Simulation summary

With r2SCAN, we obtain for tetragonal ZnGa2Al [#123] a formation energy per atom of 0.11 eV atom⁻¹.

Calculations on tetragonal SrPdAlSi2 [#119] with r2SCAN yield an imaginary part of the interband dielectric function at 0.5 eV of 6.6, an imaginary part of the interband dielectric function at 0.75 eV of 13, an imaginary part of the interband dielectric function at 1 eV of 14, an imaginary part of the interband dielectric function at 1.25 eV of 14, an imaginary part of the interband dielectric function at 1.5 eV of 13 and an imaginary part of the interband dielectric function at 2 eV of 15.

Calculations on MgRh2Ge2 [P21/m] with r2SCAN yield a density of states at the Fermi level of 0.45 per eV per atom.

With r2SCAN+rVV10, we obtain for RbLaCdSe3 [Cmcm] a conduction-band density-of-states effective mass of 0.29 m_0, an effective density of states for electrons at T = 300 K of 3.9e+18 per cm³, an energy difference between the first and second conduction bands of 0.54 eV, a hole eff. mass of 2.0 m_0, a hole density-of-states effective mass of 3.6 m_0 and an effective density of states for holes at T = 300 K of 1.7e+20 per cm³.

Calculations on tetragonal RbLi2H3 [#139] with r2SCAN yield an electric field gradient Vzz at Rb of 5.92 ×10²¹ V/m², a Rb-site field-gradient asymmetry parameter of 0.00, a magnitude of e²qQ/h at the Rb site of 19.1 MHz, a frequency of the uppermost Rb NQR line of 9.55 MHz, an electric field gradient Vzz at Li of 0.042 ×10²¹ V/m² and a Li-site field-gradient asymmetry parameter of 0.00.

With r2SCAN+rVV10, we obtain for C16H17ClN2O4 [P-1] a minimum C–H interatomic distance of 1.08 angstrom, a minimum C–O interatomic distance of 1.21 angstrom, a nearest-neighbour N–N distance of 1.33 angstrom, a minimum C–N interatomic distance of 1.35 angstrom, a nearest-neighbour C–C distance of 1.38 angstrom and a minimum C–Cl interatomic distance of 1.74 angstrom.

With r2SCAN+rVV10, we obtain for orthorhombic BaYAuTe3 [#62] an electric field gradient Vzz at Ba of -1.37 ×10²¹ V/m², a Ba-site field-gradient asymmetry parameter of 0.92, a magnitude of e²qQ/h at the Ba site of 7.81 MHz, a frequency of the uppermost Ba NQR line of 4.42 MHz, an electric field gradient Vzz at Y of 1.92 ×10²¹ V/m² and an Y-site field-gradient asymmetry parameter of 0.69.

With r2SCAN, we obtain for orthorhombic IrS2 [#62] an elastic stiffness constant C11 of 219 GPa, an elastic stiffness constant C12 of 106 GPa, an elastic stiffness constant C13 of 66.4 GPa, an elastic stiffness constant C22 of 285 GPa, an elastic stiffness constant C23 of 64.0 GPa and an elastic stiffness constant C33 of 269 GPa.

With r2SCAN, we obtain for monoclinic La8In2Bi [#12] an imaginary part of the interband dielectric function at 0.5 eV of 84, an imaginary part of the interband dielectric function at 0.75 eV of 59, an imaginary part of the interband dielectric function at 1 eV of 48, an imaginary part of the interband dielectric function at 1.25 eV of 38, an imaginary part of the interband dielectric function at 1.5 eV of 32 and an imaginary part of the interband dielectric function at 2 eV of 21.

With r2SCAN, we obtain for trigonal RhPdPt [#156] a N_4d(EF) of Rh in states/(eV·Rh atom) of 1.79, a N_4d(EF) of Pd in states/(eV·Pd atom) of 0.96 and a N_5d(EF) of Pt in states/(eV·Pt atom) of 1.14.

With r2SCAN, we obtain for tetragonal Sc9InAl2 [#123] a mean Bader charge on indium atoms of -2.40 e and a mean Bader charge on aluminum atoms of -2.39 e.

With r2SCAN, we obtain for Ba2IrPd3Sb4 [P-4m2] a Ba 5p orbital occupancy per atom of 6.0, an occupied Ba 5p band centre relative to EF of -13.55 eV, an Ir 5d orbital occupancy per atom of 8.3, an occupied Ir 5d band centre relative to EF of -2.37 eV, a Pd 4d orbital occupancy per atom of 9.4 and an occupied Pd 4d band centre relative to EF of -3.26 eV.

Calculations on rhombohedral Fe3InSnS2 [#166] with HSE06 yield a calculated band gap Eg of 0.00 eV.

Calculations on rhombohedral Ca4Pu3RuN8 [#166] with r2SCAN yield a DOS(EF) (with SOC) of 0.12 per eV per atom.

Calculations on rhombohedral NaAg2InBr6 [#146] with r2SCAN+rVV10 yield a mean atomic volume of 27.7 Å³ per atom.

With r2SCAN, we obtain for tetragonal LaY2Al3 [#123] a L* (CIELAB colour) of 83, a CIE 1976 a* coordinate of -1, a CIELAB yellow-blue coordinate b* of 2 and a colour coordinate C* (CIELAB) of 2.